Calculated properties

formula & space group & case & theory & mean density of states in a window of roughly ±0.4 eV centred on E$_{F}$ [states/eV per atom] \\
\hline
W4Si3Ge5 & Imm2 & at 5 GPa & HISS+SOC & 0.089 \\